Simulation summary

formula & symmetry & system & method & remark & result \\
\hline
(101) Mn$_{2}$MgSe$_{3}$ surface & Immm, #71 & MnSe-terminated, with MgSe beneath & DFT (r2SCAN) & - & sphere-integrated magnetisation of the outermost manganese atoms 4.28 μ_B \\
Hf$_{0.9}$Zr$_{0.1}$S$_{3}$ & P2$_{1}$/m, #11 & statistically disordered mixed crystal & hybrid DFT (HSE06) & - & theoretical energy band gap 1.96 eV \\
beta-gallium(III) oxide & C2/m, #12 & Hf at the Ga position paired with C at the O position & hybrid DFT (HSE06) & - & association energy (positive if bound) for E$_{F}$ at midgap -1.33 eV; association energy (positive if bound) for E$_{F}$ at the CBM 0.70 eV; association energy (positive if bound) for neutral defects 0.25 eV \\
Ga$_{4}$AsP$_{3}$ & P-43m, #215 & Si at the Ga position & r2SCAN with HSE06 band edges & - & transition level ε(1+/0) measured from the VBM 1.91 eV; transition level ε(1+/0) measured down from the CBM 0.03 eV \\
A-lanthana & - & interstitial O paired with Al at the La position & hybrid DFT (HSE06) & - & association energy (positive if bound) for E$_{F}$ at midgap 0.54 eV; association energy (positive if bound) for E$_{F}$ at the CBM 0.07 eV; association energy (positive if bound) for neutral defects -0.06 eV \\
BN & - & H migration by the interstitial mechanism, hexagonal, charge -1 & RPA+ on HSE06's orbitals & this method missed its lab check & migration barrier in the (0 0 1) plane 0.44 eV \\
(10-11) Fe$_{5}$NiO$_{8}$ surface & R-3m, #166 & terminated by half a plane of Fe, with Fe and 4 O beneath & DFT (r2SCAN) & - & outward relaxation of surface Fe atoms relative to the slab center -0.27 angstrom \\
Cs2GeCl6 & Fm-3m & Al on Ge's site & r2SCAN+rVV10 with HSE06 band edges & - & zero-phonon line energy E$_{ZPL}$ for capture of an electron by the defect with charge 0 1.44 eV; reorganization energy for electron capture by the q = 0 defect 1.21 eV; mean phonon energy ħω for electron capture at q = 0 31 meV; lower bound on the HR factor for electron capture at charge 0 39.2; configuration-coordinate crossing-point barrier for electron capture by the 0 charge state 0.01 eV \\
(01-1) wollastonite-type calcium metagermanate surface & - & O-terminated, with 2 O beneath & DFT (r2SCAN) & - & surface energy γ 1.05 J/m² \\
InGaZnO$_{4}$ (IGZO) & P2/m, #10 & Li at the Zn position paired with antisite Ga on the Zn sublattice, ordered alloy phase & PBE0 & - & transition level ε(1+/0) measured from the VBM 0.62 eV \\
(010) Ag$_{5}$LaBa$_{2}$S$_{6}$ surface & C2/m, #12 & Ag5LaBa2S6-terminated, with Ag5LaBa2S6 beneath, from the bulk band edges & DFT (r2SCAN) & - & conduction band minimum below the vacuum level 2.89 eV \\
Sr$_{7}$GeN$_{6}$ & Pbcn, #60 & antisite Ge on the N sublattice, Wyckoff position 8d at (0.04, 0.4, 0.36) & hybrid DFT (HSE06) & further charges may be stable & transition level ε(0/1-) measured from the VBM 1.39 eV; transition level ε(0/1-) measured down from the CBM 0.76 eV \\